First-principles data

[optB88-vdW] TiNiSi-type CoMnSi, under biaxial strain of +2% in the (001) plane: calculated band gap = 0.00 eV
[HSEsol] tetragonal ErSiTi (P4/nmm, tetragonal), under biaxial strain of +2.4% in the (110) plane, other dimensions fixed: calculated band gap = 0.00 eV
[GW (G0W0 from PBE)] BaCu2S2 (I4/mmm), +1.5% uniaxial strain along [110]: calculated band gap = 0.90 eV [expt.: unstrained BaCu2S2 (phase not stated): band gap 2.3 eV]
[mBJ] Ag2SnSe2Te (Cmc21), at 0.5 GPa: calculated band gap = 0.69 eV
[r2SCAN] orthorhombic In3LaMgPt (Pmma, orthorhombic), under biaxial strain of -4.5% in the (001) plane: calculated band gap = 0.00 eV
[r2SCAN+D3(BJ)] tetragonal carbon dioxide (P42/mnm, tetragonal), under an applied pressure of 3 GPa: calculated band gap = 7.35 eV
[DSH] 8H-zinc(II) sulfide: calculated band gap = 3.83 eV [expt.: band gap 3.83 eV (8H)]
[BEEF-vdW] monoclinic Ni3Pt7 (C2/m, monoclinic), spin polarisation off: calculated band gap = 0.00 eV
[PBEsol+DMFT] orthorhombic Co4PtRh3 (Pmm2, orthorhombic): calculated band gap = 0.00 eV
[HISS] tetragonal FeMn4Ni4Pt (P4mm, tetragonal), under biaxial strain of +1.6% in the (001) plane, other dimensions fixed: calculated band gap = 0.00 eV
[HSE06] rhombohedral Cr2MnSe6Si (R3, rhombohedral): calculated band gap = 0.74 eV
[PBEsol] Cs2YbBrCl3 (Cmcm) (remark: doubtful: two programs disagree under PBEsol; 4f levels left out): calculated band gap = 4.76 eV